Compound & Symmetry & System & Theory & Remark & Result \\
\hline
CoAl$_{4}$ & I4/mmm, tetragonal & [110]–[001] shear strain: +1.12% & r2SCAN & - & density of electronic states g(E) within roughly 0.2 eV on either side of the Fermi level 0.386 states/eV per atom; ħω_p (directional average) 6.497 eV; directionally averaged resistivity–mean free path product 9.877 10⁻¹⁶ Ω m²; E(ε) − E(0) 0.342 meV per atom; σ$_{shear}$ 0.701 GPa \\
ZrN & P$\bar{6}$2m, hexagonal & (0001)-plane biaxial strain: +2.4% & LDA & - & density of electronic states g(E) within roughly 0.2 eV on either side of the Fermi level 0.692 states/eV per atom; E(ε) − E(0) 21.30 meV per atom; average in-plane stress (tensile positive) 10.99 GPa \\
TiWSSe$_{3}$ & P3m1, trigonal & - & r2SCAN & - & density of electronic states g(E) within roughly 0.2 eV on either side of the Fermi level 0.313 states/eV per atom \\
Ga2PbTe4 & C2/m & - & PBEsol & - & density of electronic states g(E) within roughly 0.2 eV on either side of the Fermi level 0.224 states/eV per atom; shear modulus (VRH average) 12.21 GPa; polycrystalline Young's modulus (Hill) 30.80 GPa; ν$_{VRH}$ 0.262; longitudinal sound velocity v$_{l}$ (polycrystalline) 2.446 km/s; aggregate shear-wave velocity V$_{S}$ 1.390 km/s \\
Sc$_{2}$Zr$_{3}$Zn$_{2}$ & R3m, rhombohedral & - & HISS & doubtful: the average over energy may be far from the value at the Fermi level itself, and can even change the other way & density of electronic states g(E) within roughly 0.2 eV on either side of the Fermi level 0.305 states/eV per atom \\
1T-PdTe$_{2}$ & - & +1% uniaxial deformation along [11$\bar{2}$0] & LDA+SOC & - & density of electronic states g(E) within roughly 0.2 eV on either side of the Fermi level 0.515 states/eV per atom; mean magnitude of the group velocity on the Fermi surface 5.828 10⁵ m/s \\
Sc$_{2}$Co$_{4}$BCSi$_{2}$ & Amm2, orthorhombic & - & PBEsol & - & density of electronic states g(E) within roughly 0.2 eV on either side of the Fermi level 0.439 states/eV per atom \\
LuCo$_{3}$B$_{2}$ & P6/mmm, hexagonal & - & LDA & - & density of electronic states g(E) within roughly 0.2 eV on either side of the Fermi level 0.539 states/eV per atom \\
HfZr$_{2}$Se$_{3}$Te$_{3}$ & P3m1, trigonal & under 3 GPa & LDA & - & density of electronic states g(E) within roughly 0.2 eV on either side of the Fermi level 0.273 states/eV per atom \\
Ag3As & Pmmn & - & r2SCAN & - & density of electronic states g(E) within roughly 0.2 eV on either side of the Fermi level 0.200 states/eV per atom \\
CaZnSn & P63mc & - & PBEsol & - & density of electronic states g(E) within roughly 0.2 eV on either side of the Fermi level 0.121 states/eV per atom \\
CdYZn$_{4}$ & P6/mmm, hexagonal & - & r2SCAN & - & density of electronic states g(E) within roughly 0.2 eV on either side of the Fermi level 0.440 states/eV per atom; ħω_p (directional average) 5.847 eV; basal-plane Drude plasma energy ħω_p 5.981 eV; c-axis Drude plasma frequency 5.569 eV; directionally averaged resistivity–mean free path product 11.19 10⁻¹⁶ Ω m²; ρ$_{0λ}$ within the basal plane 10.75 10⁻¹⁶ Ω m² \\
Mg$_{2}$Sc$_{6}$C & Fm$\bar{3}$m, cubic & - & HISS & - & density of electronic states g(E) within roughly 0.2 eV on either side of the Fermi level 0.402 states/eV per atom; shear modulus (VRH average) 47.08 GPa; polycrystalline Young's modulus (Hill) 113.8 GPa; C11 98.66 GPa; C12 48.33 GPa; C44 71.51 GPa \\
MgY$_{3}$N & Pmmm, orthorhombic & - & WC & - & density of electronic states g(E) within roughly 0.2 eV on either side of the Fermi level 0.809 states/eV per atom \\
Zr$_{3}$TaC$_{2}$N$_{2}$ & R$\bar{3}$m, rhombohedral & - & LDA & - & density of electronic states g(E) within roughly 0.2 eV on either side of the Fermi level 0.308 states/eV per atom \\
ordered Zr$_{0.5}$Ti$_{0.5}$Se$_{1.5}$Te$_{0.5}$ & P3m1, trigonal & - & SCAN & - & density of electronic states g(E) within roughly 0.2 eV on either side of the Fermi level 0.212 states/eV per atom \\
ordered PbGe$_{0.25}$Sn$_{0.75}$ & Cmm2, orthorhombic & +2.4% uniaxial deformation along [001] & r2SCAN+SOC & - & density of electronic states g(E) within roughly 0.2 eV on either side of the Fermi level 0.148 states/eV per atom; E(ε) − E(0) 1.949 meV per atom; longitudinal stress in uniaxial tension (+) or compression (−) 0.727 GPa \\
V$_{3}$CN$_{2}$ & Amm2, orthorhombic & lattice parameters set to Ta$_{3}$CN$_{2}$ values & LAK & - & density of electronic states g(E) within roughly 0.2 eV on either side of the Fermi level 0.306 states/eV per atom \\
RhGeO$_{4}$ & Cmmm, orthorhombic & - & LDA & - & density of electronic states g(E) within roughly 0.2 eV on either side of the Fermi level 0.476 states/eV per atom \\
CaZrGa & P4/nmm & - & r2SCAN & - & density of electronic states g(E) within roughly 0.2 eV on either side of the Fermi level 0.664 states/eV per atom; ħω_p (directional average) 3.114 eV; basal-plane Drude plasma energy ħω_p 3.698 eV; c-axis Drude plasma frequency 1.319 eV; directionally averaged resistivity–mean free path product 20.57 10⁻¹⁶ Ω m²; ρ$_{0λ}$ within the basal plane 14.73 10⁻¹⁶ Ω m² \\
Pb$_{3}$GeSn$_{2}$ & P3m1, trigonal & - & HSE06 & - & density of electronic states g(E) within roughly 0.2 eV on either side of the Fermi level 0.142 states/eV per atom; shear modulus (VRH average) 17.95 GPa; polycrystalline Young's modulus (Hill) 46.24 GPa; C11 63.43 GPa; C12 23.53 GPa; C13 21.57 GPa \\
CoRh$_{2}$Pt & I$\bar{4}$m2, tetragonal & - & LDA & - & density of electronic states g(E) within roughly 0.2 eV on either side of the Fermi level 1.416 states/eV per atom; mean magnitude of the group velocity on the Fermi surface 3.263 10⁵ m/s; DOS spin polarization near E$_{F}$ -5.15 %; largest atomic spin magnetic moment 1.489 Bohr magnetons \\
Ba$_{3}$CoO$_{6}$ & C2/m, monoclinic & lattice parameters set to Ba$_{3}$IrO$_{6}$ values & PBEsol+SOC & - & density of electronic states g(E) within roughly 0.2 eV on either side of the Fermi level 0.700 states/eV per atom; largest atomic spin magnetic moment 1.502 Bohr magnetons; max. abs. orbital moment on a single atom 0.038 Bohr magnetons \\
MoCo & Pmma & - & HSE06 & - & density of electronic states g(E) within roughly 0.2 eV on either side of the Fermi level 0.637 states/eV per atom; mean magnitude of the group velocity on the Fermi surface 5.361 10⁵ m/s \\
AlNiP & P4/nmm, tetragonal & - & HSE06 & - & density of electronic states g(E) within roughly 0.2 eV on either side of the Fermi level 0.073 states/eV per atom; shear modulus (VRH average) 42.05 GPa; polycrystalline Young's modulus (Hill) 115.2 GPa; C11 226.5 GPa; C12 57.00 GPa; C13 127.6 GPa \\
TaAuAl & P4/nmm & - & rMS-RPBEl & - & density of electronic states g(E) within roughly 0.2 eV on either side of the Fermi level 0.476 states/eV per atom \\
Al & Cmcm, orthorhombic & - & rev-vdW-DF2 & - & density of electronic states g(E) within roughly 0.2 eV on either side of the Fermi level 0.384 states/eV per atom; mean magnitude of the group velocity on the Fermi surface 12.87 10⁵ m/s \\
CsLiZnF$_{6}$ & P312, trigonal & lattice parameters set to CsLiHgF$_{6}$ values & PBEsol & - & density of electronic states g(E) within roughly 0.2 eV on either side of the Fermi level 1.492 states/eV per atom \\
YVOSe$_{2}$ & C2/m, monoclinic & under 10 GPa & LDA & - & density of electronic states g(E) within roughly 0.2 eV on either side of the Fermi level 0.792 states/eV per atom; DOS spin polarization near E$_{F}$ 88.33 %; largest atomic spin magnetic moment 1.717 Bohr magnetons \\
ZrMo5Ge2 & P-4m2 & - & r2SCAN & - & density of electronic states g(E) within roughly 0.2 eV on either side of the Fermi level 0.458 states/eV per atom \\
Zr$_{3}$Nb$_{3}$N$_{4}$ & R32, rhombohedral & - & SG4 & - & density of electronic states g(E) within roughly 0.2 eV on either side of the Fermi level 0.514 states/eV per atom \\
V$_{2}$MoS$_{5}$Te & P3m1, trigonal & - & HSE06+D3(BJ) & - & density of electronic states g(E) within roughly 0.2 eV on either side of the Fermi level 0.086 states/eV per atom; DOS spin polarization near E$_{F}$ 17.53 %; largest atomic spin magnetic moment 1.270 Bohr magnetons \\